DFT results

Within r2SCAN, a substitutionally disordered alloy of Au3In0.5Sc0.5 (Pmmn) is found to have a formation energy per atom of -0.41 eV per atom.